Si in Fd-3m, no. 227, periodically ordered alloy containing 1 Sb_Si per 16 Si lattice sites, F-43m Si<sub>15</sub>Sb simulation cell, zero net charge by DFT (r2SCAN) (remark: good to about 1 Å³) => ΔV per Sb atom vs. the undoped host 10.0 Å3